We ran DFT (PBEsol) on H₃Li₃P₂ (No. 6) (remark: without LO-TO splitting) and found that its highest zone-center phonon frequency is 2230 cm-1.

When As₂Ga₂STe₅ (No. 160) is calculated with rVV10 (remark: without LO-TO splitting), the highest zone-center phonon frequency is 221 cm-1.

We ran HSE12 on Ca₂O₄Ta (No. 139) (at 2 GPa) (remark: without LO-TO splitting) and found that its highest zone-center phonon frequency is 710 cm-1.

We ran DFT-LDA on anti-CdI2-type OTi₂ (-1% uniaxial strain along [1-100]) (remark: without LO-TO splitting) and found that its highest zone-center phonon frequency is 534 cm-1.

We ran DFT (PBEsol) on ordered Mg₀.₅Zn₀.₅O (No. 123) (at 5 GPa) (remark: without LO-TO splitting) and found that its highest zone-center phonon frequency is 518 cm-1.

When Cd₂CuTi₆ (No. 69) (+0.75% uniaxial strain along [010]) is calculated with PET-MAD-S 1.6 (machine-learned potential) (remark: without LO-TO splitting), the highest zone-center phonon frequency is 271 cm-1.

When La6MoO12 (R-3) (at 8 GPa) is calculated with DFT (PBEsol) (remark: without LO-TO splitting), the highest zone-center phonon frequency is 747 cm-1.

When Al₂IrRh (No. 225) is calculated with DFT (PBEsol) (remark: without LO-TO splitting), the highest zone-center phonon frequency is 343 cm-1.

When As₂Ga₄PSb (No. 115) is calculated with DFT-LDA (remark: without LO-TO splitting), the highest zone-center phonon frequency is 351 cm-1.

When N₃TaW₂ (No. 8) is calculated with DFT (PBEsol) (remark: without LO-TO splitting), the highest zone-center phonon frequency is 578 cm-1.

When H₆KRhSr (No. 216) (+3% biaxial strain in the (110) plane, other dimensions held) is calculated with r²SCAN+D3(BJ)-ATM (remark: without LO-TO splitting), the highest zone-center phonon frequency is 1890 cm-1.

When Zr2AgAl (P4/mmm) is calculated with hybrid DFT (HSE06) (remark: without LO-TO splitting), the highest zone-center phonon frequency is 301 cm-1.

We ran PET-MAD-S 1.6 (machine-learned potential) on Ag₂In₂MgSr (No. 164) (+1.5% shear strain between [1-100] and [0001]) (remark: without LO-TO splitting) and found that its highest zone-center phonon frequency is 178 cm-1.

We ran hybrid DFT (HSE06) on Al₂SSe₃Tl₂ (No. 156) (remark: without LO-TO splitting) and found that its highest zone-center phonon frequency is 398 cm-1.

When BiNa₂SbSe₄ (No. 10) is calculated with hybrid DFT (HSE06) (remark: without LO-TO splitting), the highest zone-center phonon frequency is 185 cm-1.

We ran MACE-MPA-0 (machine-learned potential) on CHfNV (No. 129) (remark: without LO-TO splitting) and found that its highest zone-center phonon frequency is 666 cm-1.